Relaxed structures from a DFT study of these cases:
- a 2-atom Mg cluster on monolayer MoTe2
- a single Mg adatom on monolayer MoTe2
- a 3-atom Mg cluster on monolayer MoTe2
- a 4-atom Mg cluster on monolayer MoTe2
- a 5-atom Mg cluster on monolayer MoTe2
- a 6-atom Mg cluster on monolayer MoTe2

They can include metastable forms and reference structures, such as a clean host or a free molecule. Learned potentials proposed many of the starting structures, and made any amorphous part.

A slab (Mg3Mo16Te32), relaxed in r2SCAN+rVV10:
51
Lattice="14.1584 0 0 7.0792 12.2615 0 0 0 22.1" pbc="T T F"
Te 1.766 1.02 2.004
Te 5.312 1.021 2.003
Te 8.847 1.019 1.996
Te 12.39 1.02 1.997
Te 3.54 4.091 2.002
Te 7.074 4.086 1.998
Te 10.62 4.084 2.001
Te 14.166 4.084 1.997
Te 5.307 7.153 1.998
Te 8.846 7.155 2.002
Te 12.392 7.153 2.001
Te 15.931 7.152 1.996
Te 7.078 10.22 1.998
Te 10.617 10.223 1.998
Te 14.159 10.22 1.996
Te 17.699 10.218 1.988
Mo 3.541 0.001 3.785
Mo 1.773 3.065 3.785
Mo 5.308 3.065 3.785
Mo 8.85 3.056 3.791
Mo 12.389 3.057 3.792
Mo 7.072 6.137 3.793
Mo 10.619 6.131 3.795
Mo 14.167 6.135 3.791
Mo 17.697 6.146 3.798
Mo 8.84 9.201 3.794
Mo 12.396 9.2 3.791
Mo 15.934 9.199 3.786
Mo 19.462 9.2 3.789
Mo 14.171 12.254 3.798
Mo 17.697 12.256 3.787
Mo 21.223 12.253 3.799
Te 1.755 1.012 5.606
Te 5.324 1.012 5.608
Te 8.862 1.016 5.593
Te 12.373 1.017 5.593
Te 3.541 4.105 5.608
Te 7.076 4.084 5.583
Te 10.619 4.085 5.587
Te 14.165 4.084 5.585
Te 5.31 7.167 5.594
Te 8.848 7.153 5.589
Te 12.39 7.153 5.587
Te 15.926 7.168 5.593
Te 7.067 10.209 5.595
Te 10.62 10.224 5.586
Te 14.169 10.208 5.592
Te 17.697 10.219 5.586
Mg 3.539 0.206 8.121
Mg 1.95 2.957 8.113
Mg 5.149 2.967 8.13

A slab (Mg3Mo16Te32), relaxed in r2SCAN+rVV10:
51
Lattice="14.1584 0 0 7.0792 12.2615 0 0 0 22.1" pbc="T T F"
Te 1.766 1.019 1.999
Te 5.309 1.022 2.001
Te 8.852 1.02 1.999
Te 12.388 1.031 1.987
Te 3.54 4.092 1.999
Te 7.079 4.09 1.998
Te 10.618 4.087 1.998
Te 14.159 4.087 1.998
Te 8.857 7.147 1.986
Te 15.921 7.149 1.987
Te 5.311 7.154 2.016
Te 12.389 7.153 1.999
Te 7.077 10.216 2.017
Te 10.615 10.216 1.999
Te 14.162 10.216 1.999
Te 17.699 10.218 2.015
Mo 3.538 -0.001 3.795
Mo 10.636 0.036 3.794
Mo 14.139 0.036 3.795
Mo 1.774 3.063 3.79
Mo 5.309 3.068 3.795
Mo 8.847 3.064 3.79
Mo 12.388 3.063 3.792
Mo 7.121 6.127 3.794
Mo 10.616 6.132 3.792
Mo 14.162 6.132 3.792
Mo 17.659 6.13 3.794
Mo 8.871 9.161 3.794
Mo 12.389 9.201 3.791
Mo 15.908 9.164 3.795
Mo 19.464 9.196 3.806
Mo 14.16 12.26 3.795
Te 1.772 1.028 5.586
Te 5.31 1.022 5.587
Te 8.847 1.029 5.585
Te 12.388 1.047 5.608
Te 3.535 4.082 5.585
Te 7.084 4.082 5.585
Te 10.62 4.088 5.582
Te 14.159 4.087 5.582
Te 5.31 7.125 5.582
Te 8.871 7.14 5.609
Te 15.907 7.141 5.608
Te 12.389 7.152 5.582
Te 7.103 10.231 5.583
Te 10.626 10.216 5.586
Te 14.151 10.216 5.586
Te 17.674 10.232 5.585
Mg 5.312 9.196 7.711
Mg 5.362 9.137 10.691
Mg 5.421 9.034 13.872

A slab (Mg3Mo16Te32), relaxed in r2SCAN+rVV10:
51
Lattice="14.1584 0 0 7.0792 12.2615 0 0 0 22.1" pbc="T T F"
Te 1.77 1.021 2.005
Te 5.309 1.022 2.003
Te 8.846 1.022 1.986
Te 12.391 1.022 1.987
Te 3.539 4.093 2.008
Te 7.078 4.084 1.986
Te 10.619 4.088 1.986
Te 14.16 4.085 1.987
Te 5.304 7.155 2.012
Te 8.849 7.155 1.987
Te 12.388 7.155 1.987
Te 15.933 7.156 2.01
Te 7.074 10.215 2.007
Te 10.618 10.218 2.005
Te 14.162 10.215 2.008
Te 17.698 10.211 2.013
Mo 3.541 0 3.799
Mo 7.086 0.003 3.795
Mo 10.618 0.023 3.775
Mo 14.151 0.001 3.797
Mo 5.315 3.07 3.795
Mo 8.848 3.064 3.782
Mo 12.391 3.064 3.781
Mo 15.923 3.068 3.796
Mo 3.539 6.132 3.816
Mo 7.099 6.118 3.775
Mo 10.619 6.134 3.782
Mo 14.141 6.12 3.775
Mo 5.312 9.196 3.816
Mo 8.846 9.19 3.797
Mo 12.389 9.19 3.796
Mo 15.926 9.196 3.816
Te 1.766 1.024 5.588
Te 5.314 1.025 5.589
Te 8.853 1.034 5.585
Te 12.384 1.034 5.585
Te 3.54 4.074 5.596
Te 7.092 4.084 5.585
Te 10.619 4.088 5.571
Te 14.147 4.084 5.584
Te 5.317 7.147 5.605
Te 8.856 7.143 5.585
Te 12.381 7.143 5.584
Te 15.921 7.149 5.607
Te 7.091 10.225 5.599
Te 10.619 10.213 5.588
Te 14.146 10.226 5.596
Te 17.698 10.227 5.602
Mg 17.697 8.18 7.829
Mg 17.661 8.298 10.823
Mg 17.593 8.426 14.006

A slab (Mg3Mo16Te32), relaxed in PBEsol:
51
Lattice="13.9651 0 0 6.9826 12.0942 0 0 0 21.7983" pbc="T T F"
Te 1.745 1.008 1.936
Te 8.729 1.008 1.936
Te 12.219 1.003 1.927
Te 3.496 4.029 1.927
Te 6.978 4.029 1.927
Te 10.469 4.034 1.927
Te 13.969 4.034 1.927
Te 8.728 7.06 1.927
Te 12.22 7.054 1.936
Te 15.711 7.06 1.927
Te 6.987 10.075 1.927
Te 17.452 10.076 1.927
Te 5.237 1.017 1.952
Te 5.237 7.055 1.982
Te 10.466 10.074 1.952
Te 13.973 10.074 1.952
Mo 3.484 0.004 3.746
Mo 6.99 0.004 3.746
Mo 13.961 -0.001 3.733
Mo 5.237 3.046 3.749
Mo 8.729 3.027 3.734
Mo 12.219 3.023 3.725
Mo 15.71 3.027 3.734
Mo 7.033 6.018 3.742
Mo 10.471 6.044 3.733
Mo 13.968 6.044 3.734
Mo 17.406 6.018 3.742
Mo 8.709 9.059 3.75
Mo 12.22 9.062 3.746
Mo 15.731 9.059 3.749
Mo 19.202 9.129 3.742
Mo 17.46 12.093 3.734
Te 1.736 1.013 5.54
Te 5.237 1.01 5.544
Te 8.738 1.013 5.54
Te 12.22 1.02 5.538
Te 10.484 4.026 5.538
Te 13.955 4.025 5.538
Te 12.219 7.044 5.54
Te 5.237 7.055 5.527
Te 10.472 10.078 5.545
Te 13.967 10.078 5.544
Te 3.477 4.028 5.567
Te 6.997 4.028 5.567
Te 8.739 7.044 5.567
Te 15.7 7.044 5.567
Te 6.978 10.093 5.567
Te 17.461 10.093 5.567
Mg 3.707 6.171 8.035
Mg 6.768 6.171 8.034
Mg 5.237 8.822 8.035

A slab (Mg3Mo16Te32), relaxed in rev-vdW-DF2:
51
Lattice="14.1524 0 0 7.0762 12.2564 0 0 0 22.0907" pbc="T T F"
Te 1.769 1.021 1.98
Te 5.307 1.027 1.994
Te 8.845 1.021 1.98
Te 12.383 1.017 1.974
Te 3.54 4.085 1.974
Te 7.074 4.085 1.975
Te 10.611 4.088 1.974
Te 14.156 4.088 1.974
Te 5.307 7.149 2.014
Te 12.383 7.15 1.98
Te 8.844 7.152 1.975
Te 15.922 7.152 1.974
Te 7.078 10.212 1.974
Te 10.61 10.211 1.994
Te 14.157 10.211 1.994
Te 17.689 10.212 1.974
Mo 3.532 0.003 3.797
Mo 7.082 0.003 3.797
Mo 10.617 0.001 3.786
Mo 14.15 0.001 3.786
Mo 5.307 3.081 3.795
Mo 8.847 3.066 3.786
Mo 12.383 3.064 3.778
Mo 15.919 3.065 3.786
Mo 7.113 6.107 3.793
Mo 10.614 6.126 3.786
Mo 14.152 6.126 3.786
Mo 17.653 6.106 3.792
Mo 8.831 9.184 3.794
Mo 12.383 9.185 3.797
Mo 15.936 9.184 3.794
Mo 19.46 9.236 3.792
Te 1.762 1.026 5.6
Te 5.307 1.025 5.603
Te 8.852 1.026 5.601
Te 12.383 1.032 5.597
Te 3.526 4.082 5.614
Te 7.088 4.082 5.615
Te 10.623 4.08 5.597
Te 14.143 4.08 5.597
Te 5.306 7.15 5.604
Te 8.854 7.142 5.614
Te 12.383 7.141 5.601
Te 15.912 7.141 5.614
Te 7.074 10.225 5.614
Te 10.611 10.212 5.603
Te 14.156 10.212 5.603
Te 17.693 10.226 5.614
Mg 3.739 6.244 8.228
Mg 6.875 6.245 8.228
Mg 5.307 8.96 8.228

A slab (Mg3Mo16Te32), relaxed in PBEsol:
51
Lattice="13.9651 0 0 6.9826 12.0942 0 0 0 21.7983" pbc="T T F"
Te 1.74 1.001 1.939
Te 5.237 1.008 1.936
Te 8.734 1.001 1.939
Te 12.22 1.01 1.935
Te 3.494 4.039 1.939
Te 6.98 4.04 1.939
Te 10.473 4.031 1.926
Te 13.966 4.031 1.926
Te 5.237 7.073 1.949
Te 8.73 7.054 1.935
Te 12.22 7.056 1.926
Te 15.709 7.054 1.935
Te 6.967 10.069 1.949
Te 10.465 10.077 1.939
Te 13.974 10.077 1.939
Te 17.472 10.07 1.948
Mo 3.491 0 3.742
Mo 6.983 0 3.742
Mo 10.488 0.006 3.742
Mo 13.952 0.006 3.742
Mo 5.237 3.024 3.742
Mo 8.731 3.025 3.735
Mo 12.219 3.034 3.733
Mo 15.708 3.025 3.735
Mo 10.483 6.042 3.733
Mo 13.956 6.042 3.733
Mo 6.995 6.056 3.742
Mo 17.444 6.056 3.742
Mo 8.726 9.055 3.742
Mo 12.219 9.067 3.735
Mo 15.713 9.055 3.742
Mo 5.236 9.071 3.776
Te 1.746 1.012 5.54
Te 5.237 1.008 5.55
Te 8.729 1.012 5.539
Te 3.488 4.029 5.54
Te 6.986 4.03 5.539
Te 10.477 4.033 5.54
Te 13.962 4.033 5.54
Te 12.22 7.052 5.54
Te 10.476 10.076 5.539
Te 13.962 10.076 5.539
Te 12.22 1.03 5.554
Te 5.237 7.038 5.567
Te 8.748 7.044 5.554
Te 15.692 7.044 5.554
Te 6.997 10.087 5.567
Te 17.442 10.087 5.567
Mg 5.238 9.07 7.833
Mg 5.299 9.002 10.91
Mg 5.348 8.92 14.18

A slab (Mg3Mo16Te32), relaxed in rev-vdW-DF2:
51
Lattice="14.1524 0 0 7.0762 12.2564 0 0 0 22.0907" pbc="T T F"
Te 1.765 1.017 1.984
Te 5.307 1.022 1.983
Te 8.849 1.017 1.984
Te 12.384 1.025 1.976
Te 3.54 4.091 1.984
Te 7.075 4.091 1.984
Te 10.613 4.085 1.974
Te 14.154 4.085 1.974
Te 8.849 7.147 1.975
Te 15.918 7.147 1.975
Te 5.307 7.164 1.993
Te 12.383 7.151 1.974
Te 7.064 10.207 1.992
Te 10.609 10.212 1.984
Te 14.158 10.212 1.983
Te 17.703 10.207 1.992
Mo 3.538 0 3.794
Mo 7.077 0 3.793
Mo 10.628 0.011 3.79
Mo 14.139 0.011 3.791
Mo 5.307 3.065 3.794
Mo 8.847 3.065 3.788
Mo 12.383 3.07 3.785
Mo 15.92 3.065 3.788
Mo 7.093 6.135 3.79
Mo 10.619 6.126 3.785
Mo 14.148 6.126 3.785
Mo 17.674 6.134 3.791
Mo 8.848 9.174 3.79
Mo 12.383 9.191 3.788
Mo 15.919 9.175 3.79
Mo 19.459 9.193 3.819
Te 1.768 1.025 5.598
Te 5.307 1.021 5.606
Te 8.846 1.025 5.597
Te 12.383 1.041 5.612
Te 3.535 4.085 5.598
Te 7.08 4.085 5.598
Te 10.617 4.087 5.597
Te 14.149 4.087 5.597
Te 5.307 7.133 5.617
Te 8.863 7.14 5.613
Te 12.383 7.146 5.596
Te 15.904 7.14 5.613
Te 7.09 10.222 5.618
Te 10.616 10.211 5.598
Te 14.15 10.211 5.597
Te 17.676 10.222 5.618
Mg 5.307 9.191 7.948
Mg 5.455 9.027 11.047
Mg 5.502 8.945 14.378

A slab (Mg4Mo16Te32), relaxed in r2SCAN+rVV10:
52
Lattice="14.1584 0 0 7.0792 12.2615 0 0 0 22.1" pbc="T T F"
Te 1.772 1.018 1.992
Te 5.307 1.017 1.991
Te 8.85 1.023 2.004
Te 12.392 1.022 2.004
Te 3.539 4.083 1.994
Te 7.069 4.084 1.964
Te 10.618 4.1 2.034
Te 14.165 4.082 1.973
Te 5.316 7.153 2.007
Te 8.844 7.151 2.014
Te 12.39 7.153 2.007
Te 15.925 7.157 2.01
Te 7.084 10.21 1.997
Te 10.618 10.209 1.992
Te 14.159 10.215 1.988
Te 17.701 10.224 2.001
Mo 5.321 3.065 3.785
Mo 8.799 3.087 3.786
Mo 12.43 3.078 3.789
Mo 15.916 3.061 3.786
Mo 3.543 6.125 3.791
Mo 7.069 6.082 3.787
Mo 14.159 6.092 3.783
Mo 10.621 6.171 3.818
Mo 5.317 9.208 3.801
Mo 8.852 9.21 3.802
Mo 12.389 9.212 3.795
Mo 15.92 9.219 3.799
Mo 7.099 12.242 3.787
Mo 14.141 12.241 3.784
Mo 10.615 12.256 3.784
Mo 17.701 12.253 3.795
Te 1.778 1.017 5.585
Te 5.298 1.016 5.578
Te 8.832 1.021 5.569
Te 12.412 1.024 5.586
Te 3.54 4.081 5.581
Te 7.067 4.076 5.614
Te 10.617 4.088 5.589
Te 14.168 4.076 5.609
Te 5.307 7.146 5.582
Te 8.83 7.178 5.604
Te 12.408 7.186 5.595
Te 15.93 7.152 5.573
Te 7.084 10.22 5.597
Te 10.621 10.218 5.607
Te 14.156 10.223 5.601
Te 17.699 10.233 5.605
Mg 10.634 6.656 7.897
Mg 10.595 1.418 8.004
Mg 9.062 4.048 8.281
Mg 12.199 4.021 8.269

A slab (Mg4Mo16Te32, net moment 2 μB), relaxed in r2SCAN+rVV10:
52
Lattice="14.1584 0 0 7.0792 12.2615 0 0 0 22.1" pbc="T T F"
Te 1.774 0.974 1.934
Te 12.35 7.18 1.934
Te 5.295 1.015 1.986
Te 8.854 1.025 2.027
Te 12.4 1.031 2.01
Te 3.542 4.085 2.02
Te 7.086 4.082 2.013
Te 10.632 4.093 2.01
Te 5.328 7.163 1.988
Te 8.843 7.152 1.993
Te 15.927 7.156 2.02
Te 7.076 10.213 1.993
Te 10.609 10.212 1.983
Te 14.146 10.209 1.985
Te 17.697 10.227 2.013
Te 14.198 4.11 2.07
Mo 10.64 0.006 3.807
Mo 1.83 2.904 3.795
Mo 5.316 3.034 3.797
Mo 8.865 3.081 3.807
Mo 12.368 3.054 3.803
Mo 7.082 6.147 3.799
Mo 3.593 6.161 3.801
Mo 10.632 6.172 3.783
Mo 14.048 6.263 3.795
Mo 5.326 9.19 3.799
Mo 8.845 9.194 3.785
Mo 12.366 9.181 3.781
Mo 15.903 9.217 3.797
Mo 10.593 12.249 3.782
Mo 14.117 12.236 3.78
Mo 7.121 12.252 3.783
Te 14.22 4.123 5.509
Te 1.788 0.958 5.643
Te 5.284 0.997 5.588
Te 8.811 1 5.584
Te 12.437 1.008 5.607
Te 3.544 4.082 5.574
Te 7.066 4.091 5.582
Te 10.631 4.136 5.607
Te 5.327 7.163 5.613
Te 8.85 7.169 5.588
Te 12.342 7.2 5.643
Te 15.925 7.159 5.574
Te 7.094 10.21 5.588
Te 10.613 10.214 5.576
Te 14.124 10.208 5.589
Te 17.695 10.204 5.581
Mg 12.527 3.143 7.799
Mg 10.617 0.058 7.885
Mg 8.899 3.036 7.884
Mg 10.804 2.153 9.954

A slab (Mg4Mo16Te32, net moment 2 μB), relaxed in r2SCAN+rVV10:
52
Lattice="14.1584 0 0 7.0792 12.2615 0 0 0 22.1" pbc="T T F"
Te 12.385 0.984 1.946
Te 7.045 10.232 1.946
Te 1.766 1.02 1.972
Te 5.314 1.02 1.991
Te 8.846 1.02 2.001
Te 3.54 4.092 1.991
Te 7.079 4.089 1.979
Te 10.616 4.085 2.005
Te 5.31 7.15 2.004
Te 8.843 7.151 2.003
Te 15.957 7.183 1.974
Te 14.198 10.227 1.977
Te 17.692 10.214 1.998
Te 14.122 4.128 2.058
Te 12.389 7.152 2.078
Te 10.634 10.166 2.06
Mo 3.532 0.036 3.776
Mo 12.337 2.934 3.779
Mo 1.795 3.043 3.776
Mo 5.32 3.071 3.786
Mo 8.823 3.063 3.789
Mo 7.069 6.111 3.793
Mo 10.567 6.106 3.823
Mo 17.693 6.133 3.793
Mo 14.269 6.236 3.828
Mo 8.709 9.212 3.778
Mo 12.531 9.235 3.83
Mo 15.937 9.198 3.805
Mo 19.47 9.214 3.788
Mo 14.158 12.258 3.795
Mo 17.713 12.255 3.787
Mo 21.226 12.254 3.78
Te 14.144 4.072 5.498
Te 10.592 10.214 5.494
Te 1.763 1.02 5.577
Te 5.301 1.03 5.58
Te 8.853 1.024 5.575
Te 12.389 0.969 5.618
Te 10.6 4.036 5.579
Te 3.542 4.076 5.578
Te 7.075 4.083 5.6
Te 5.312 7.155 5.574
Te 8.797 7.165 5.591
Te 16.016 7.183 5.647
Te 7.034 10.244 5.619
Te 17.716 10.229 5.587
Te 14.226 10.276 5.647
Te 12.38 7.141 5.662
Mg 12.292 9.481 7.748
Mg 14.39 5.907 7.789
Mg 10.03 5.769 7.885
Mg 12.214 7.062 9.242

A slab (Mg4Mo16Te32), relaxed in r2SCAN+rVV10:
52
Lattice="14.1584 0 0 7.0792 12.2615 0 0 0 22.1" pbc="T T F"
Te 1.776 1.032 2.026
Te 5.31 1.02 1.998
Te 8.848 1.021 1.998
Te 12.382 1.032 2.026
Te 3.538 4.075 2.005
Te 7.079 4.077 2.007
Te 10.621 4.075 2.004
Te 14.158 4.084 1.99
Te 5.308 7.149 1.981
Te 8.851 7.149 1.982
Te 12.39 7.147 2.005
Te 15.927 7.146 2.006
Te 7.079 10.221 2
Te 10.602 10.229 1.968
Te 14.158 10.235 2
Te 17.715 10.23 1.968
Mo 7.079 0.036 3.801
Mo 5.31 3.057 3.801
Mo 8.849 3.058 3.8
Mo 12.397 3.092 3.812
Mo 15.921 3.092 3.812
Mo 3.568 6.114 3.787
Mo 7.079 6.142 3.782
Mo 10.591 6.115 3.787
Mo 14.158 6.093 3.794
Mo 5.303 9.184 3.783
Mo 8.856 9.184 3.784
Mo 12.346 9.224 3.76
Mo 15.97 9.225 3.758
Mo 10.636 12.238 3.796
Mo 17.68 12.239 3.796
Mo 7.079 12.258 3.803
Te 1.774 1.022 5.586
Te 5.312 1.027 5.615
Te 8.846 1.028 5.614
Te 12.384 1.022 5.586
Te 3.55 4.089 5.604
Te 7.08 4.099 5.587
Te 10.608 4.089 5.603
Te 14.158 4.114 5.64
Te 5.321 7.148 5.588
Te 8.838 7.148 5.587
Te 12.36 7.166 5.568
Te 15.957 7.166 5.567
Te 7.079 10.207 5.58
Te 10.612 10.199 5.599
Te 14.159 10.197 5.572
Te 17.705 10.199 5.598
Mg 14.163 6.668 8.035
Mg 14.155 12.136 7.986
Mg 12.609 9.471 8.172
Mg 15.71 9.478 8.175

A slab (Mg4Mo16Te32), relaxed in r2SCAN+rVV10:
52
Lattice="14.1584 0 0 7.0792 12.2615 0 0 0 22.1" pbc="T T F"
Te 8.848 1.021 1.944
Te 5.258 7.122 1.87
Te 1.785 1.031 1.974
Te 5.314 1.026 2
Te 12.394 1.048 1.965
Te 3.546 4.105 2.021
Te 10.645 4.079 1.965
Te 14.167 4.092 1.981
Te 15.947 7.149 2.022
Te 12.403 7.161 1.975
Te 10.59 10.202 1.993
Te 14.164 10.22 2
Te 7.109 4.124 2.064
Te 8.812 7.104 2.066
Te 7.017 10.21 2.067
Te 17.744 10.224 2.063
Mo 7.104 0.014 3.789
Mo 10.615 0.113 3.783
Mo 14.159 0.104 3.784
Mo 8.946 3.005 3.783
Mo 5.302 3.052 3.799
Mo 12.403 3.073 3.781
Mo 15.91 3.06 3.788
Mo 10.707 6.079 3.784
Mo 14.144 6.117 3.788
Mo 3.603 6.167 3.816
Mo 6.878 6.229 3.82
Mo 5.29 8.972 3.82
Mo 8.848 9.195 3.805
Mo 12.377 9.197 3.79
Mo 15.912 9.196 3.799
Mo 10.614 12.251 3.79
Te 7.136 4.077 5.516
Te 8.865 7.1 5.528
Te 7.04 10.258 5.526
Te 17.716 10.273 5.518
Te 1.782 1.028 5.598
Te 5.314 1.006 5.582
Te 8.85 1.022 5.622
Te 12.394 1.061 5.598
Te 3.52 4.068 5.565
Te 10.656 4.072 5.598
Te 14.155 4.085 5.589
Te 15.901 7.144 5.564
Te 12.399 7.16 5.597
Te 10.612 10.215 5.593
Te 14.146 10.23 5.582
Te 5.264 7.126 5.853
Mg 7.342 5.931 7.782
Mg 19.429 9.524 7.781
Mg 17.415 5.967 7.861
Mg 5.345 7.174 9.425

A slab (Mg4Mo16Te32), relaxed in PBEsol:
52
Lattice="13.9651 0 0 6.9826 12.0942 0 0 0 21.7983" pbc="T T F"
Te 5.24 1.004 1.933
Te 8.725 1.005 1.933
Te 3.489 4.022 1.944
Te 6.982 4.021 1.943
Te 10.476 4.022 1.944
Te 13.965 4.037 1.931
Te 12.223 7.048 1.946
Te 15.706 7.048 1.946
Te 5.234 7.052 1.922
Te 8.731 7.052 1.922
Te 6.983 10.081 1.937
Te 10.461 10.088 1.91
Te 13.965 10.091 1.945
Te 17.469 10.088 1.91
Te 1.752 1.019 1.962
Te 12.213 1.019 1.962
Mo 5.238 3.013 3.746
Mo 8.727 3.013 3.746
Mo 3.515 6.036 3.737
Mo 10.45 6.036 3.738
Mo 6.983 6.056 3.728
Mo 5.231 9.06 3.731
Mo 8.735 9.06 3.731
Mo 12.18 9.089 3.714
Mo 15.751 9.089 3.713
Mo 6.982 12.089 3.747
Mo 10.493 12.075 3.741
Mo 17.437 12.075 3.741
Mo 6.982 0.035 3.75
Mo 12.229 3.05 3.757
Mo 15.702 3.05 3.757
Mo 13.965 6.018 3.75
Te 1.751 1.007 5.54
Te 12.215 1.007 5.54
Te 6.983 4.042 5.542
Te 5.251 7.051 5.545
Te 8.714 7.051 5.545
Te 12.19 7.067 5.538
Te 15.74 7.067 5.538
Te 6.983 10.068 5.537
Te 13.965 10.057 5.529
Te 5.238 1.011 5.571
Te 8.726 1.011 5.571
Te 3.503 4.032 5.557
Te 10.462 4.032 5.557
Te 13.965 4.054 5.594
Te 10.466 10.063 5.556
Te 17.464 10.063 5.556
Mg 13.966 6.435 8.028
Mg 13.965 11.93 8.002
Mg 12.412 9.249 8.105
Mg 15.519 9.25 8.106

A slab (Mg4Mo16Te32), relaxed in rev-vdW-DF2:
52
Lattice="14.1524 0 0 7.0762 12.2564 0 0 0 22.0907" pbc="T T F"
Te 1.773 1.028 1.997
Te 5.309 1.021 1.977
Te 8.843 1.02 1.977
Te 12.379 1.028 1.997
Te 3.537 4.08 1.987
Te 7.076 4.079 1.989
Te 10.615 4.08 1.986
Te 14.153 4.088 1.977
Te 5.304 7.145 1.97
Te 8.848 7.146 1.97
Te 12.386 7.146 1.99
Te 15.918 7.146 1.991
Te 7.076 10.214 1.981
Te 10.604 10.22 1.961
Te 14.153 10.226 1.987
Te 17.701 10.219 1.96
Mo 7.076 0.03 3.798
Mo 5.306 3.057 3.796
Mo 8.846 3.057 3.796
Mo 12.388 3.081 3.802
Mo 15.917 3.081 3.802
Mo 3.557 6.119 3.792
Mo 7.076 6.137 3.784
Mo 10.595 6.119 3.791
Mo 14.152 6.108 3.798
Mo 5.304 9.181 3.784
Mo 8.848 9.181 3.784
Mo 12.356 9.208 3.769
Mo 15.95 9.208 3.769
Mo 10.628 12.243 3.788
Mo 17.677 12.243 3.787
Mo 7.076 12.252 3.795
Te 1.773 1.02 5.598
Te 5.308 1.024 5.622
Te 8.844 1.024 5.621
Te 12.379 1.02 5.598
Te 3.545 4.085 5.614
Te 7.076 4.094 5.601
Te 10.607 4.085 5.614
Te 14.152 4.098 5.63
Te 5.317 7.146 5.606
Te 8.835 7.147 5.606
Te 12.364 7.16 5.598
Te 15.94 7.16 5.599
Te 7.076 10.206 5.596
Te 10.608 10.202 5.605
Te 14.153 10.201 5.597
Te 17.697 10.202 5.605
Mg 14.152 12.149 8.207
Mg 14.151 6.56 8.261
Mg 12.556 9.424 8.275
Mg 15.745 9.424 8.274

A slab (Mg4Mo16Te32), relaxed in PBEsol:
52
Lattice="13.9651 0 0 6.9826 12.0942 0 0 0 21.7983" pbc="T T F"
Te 5.238 7.056 1.814
Te 1.753 1.005 1.907
Te 5.237 1.022 1.933
Te 8.722 1.004 1.914
Te 12.22 1.021 1.903
Te 10.486 4.025 1.904
Te 13.953 4.025 1.9
Te 12.22 7.062 1.907
Te 10.464 10.073 1.937
Te 13.977 10.071 1.933
Te 3.481 4.07 1.989
Te 6.991 4.069 1.98
Te 8.699 7.028 1.985
Te 15.739 7.027 1.989
Te 6.945 10.067 1.985
Te 17.493 10.067 1.98
Mo 3.49 0.006 3.739
Mo 10.485 0.064 3.729
Mo 13.96 0.07 3.729
Mo 5.243 3.012 3.75
Mo 8.789 3.002 3.729
Mo 12.223 3.025 3.725
Mo 15.639 2.994 3.73
Mo 10.532 6.008 3.729
Mo 13.903 6 3.73
Mo 8.736 9.075 3.75
Mo 12.224 9.066 3.739
Mo 15.704 9.081 3.75
Mo 13.962 12.093 3.739
Mo 3.639 6.133 3.769
Mo 6.84 6.122 3.768
Mo 5.231 8.91 3.768
Te 8.727 1.007 5.55
Te 3.453 4.021 5.505
Te 7.019 4.019 5.515
Te 8.755 7.026 5.506
Te 15.683 7.027 5.505
Te 6.971 10.116 5.506
Te 10.481 10.083 5.546
Te 17.465 10.116 5.515
Te 1.748 1.007 5.557
Te 5.237 1.001 5.55
Te 12.221 1.036 5.553
Te 10.499 4.018 5.552
Te 13.94 4.017 5.557
Te 12.219 7.057 5.557
Te 13.96 10.082 5.55
Te 5.238 7.055 5.774
Mg 7.185 5.932 7.826
Mg 17.25 5.928 7.816
Mg 19.203 9.303 7.826
Mg 5.23 7.051 9.639

A slab (Mg4Mo16Te32), relaxed in rev-vdW-DF2:
52
Lattice="14.1524 0 0 7.0762 12.2564 0 0 0 22.0907" pbc="T T F"
Te 5.306 7.149 1.829
Te 8.84 1.018 1.949
Te 12.383 1.036 1.949
Te 10.627 4.078 1.949
Te 14.141 4.079 1.949
Te 1.774 1.018 1.957
Te 5.307 1.033 1.976
Te 3.53 4.126 2.029
Te 7.086 4.128 2.035
Te 8.813 7.122 2.031
Te 15.953 7.123 2.028
Te 12.383 7.155 1.957
Te 7.036 10.2 2.031
Te 10.601 10.206 1.977
Te 14.162 10.208 1.976
Te 17.733 10.201 2.035
Mo 7.081 0.003 3.789
Mo 10.621 0.078 3.781
Mo 14.14 0.07 3.782
Mo 8.916 3.031 3.781
Mo 15.856 3.041 3.782
Mo 5.303 3.05 3.796
Mo 12.384 3.065 3.78
Mo 10.668 6.083 3.782
Mo 14.1 6.083 3.782
Mo 3.703 6.223 3.816
Mo 6.909 6.233 3.817
Mo 5.314 8.994 3.817
Mo 8.854 9.197 3.798
Mo 12.382 9.193 3.789
Mo 15.907 9.195 3.796
Mo 10.614 12.255 3.789
Te 17.706 10.245 5.55
Te 1.771 1.02 5.61
Te 5.308 1.014 5.605
Te 8.842 1.02 5.616
Te 12.383 1.048 5.613
Te 3.506 4.083 5.56
Te 7.111 4.083 5.55
Te 10.637 4.072 5.612
Te 14.13 4.073 5.613
Te 8.865 7.121 5.562
Te 15.903 7.122 5.56
Te 12.383 7.152 5.61
Te 7.062 10.245 5.562
Te 10.619 10.216 5.606
Te 14.146 10.218 5.605
Te 5.305 7.148 5.872
Mg 7.36 5.943 7.912
Mg 17.406 5.964 7.945
Mg 19.442 9.531 7.911
Mg 5.332 7.164 9.596
